DFT results

ordered Cs0.5K0.5H [R3m, #160]
functional: PBEsol+D4
lowest optical phonon frequency at Γ (imaginary shown as negative): 60.47 cm-1
average high-frequency dielectric constant: 3.233
long-wavelength refractive index n∞ averaged over polarisation directions: 1.798
birefringence (ne − no): 0.033